First-principles data

Q: What does RPBE give for diffusion of the Si vacancy along the (103)[010] symmetric tilt grain boundary in C11b WSi2 (remark: not checked against measurements)?
A: The defect segregation energy with respect to bulk WSi2 (negative = bound) is -1.05 eV.